| Compound | Symmetry | System | Functional | Q_Bader(Gd), q = 0 [e] |
|---|---|---|---|---|
| ordered In0.25Al0.75P | No. 215 | Gd_{Al}, an ordered alloy | DFT-r2SCAN | 1.72 |